First-principles data

1. (101) face of alpha-cristobalite SiO2 carrying 4.9 hydroxyls per square nanometre as single silanols, C atom (in C6H16NSi; bonded to 3 H and C; one of 2 alike) of the adsorbed product of the step O-H* + SiMe3(NEt2) → O-SiMe2(NEt2)* + CH4, coverage 0.61 per nm²: PBEsol ΔSCF on r2SCAN+rVV10 geometries (remark: not checked against measurements; the product may have lower forms) core-level C 1s binding-energy shift (relative to C bonded to 3 H and C in gaseous SiMe3(NEt2)) 0.06 eV